First-principles data

With r2SCAN+U, we obtain for Mo2NiO8Tl (space group #164) a ΔHf of -1.59 eV per atom.
With r²SCAN, we obtain for FeNiRh2 (space group #119) a ΔHf of -0.07 eV per atom.
With r²SCAN, we obtain for Ag5Zn4In (space group P4/mmm) a ΔHf of -0.02 eV per atom.
Calculations on EuHfO6RaZr (space group #216) with r²SCAN yield a ΔHf of -3.52 eV per atom.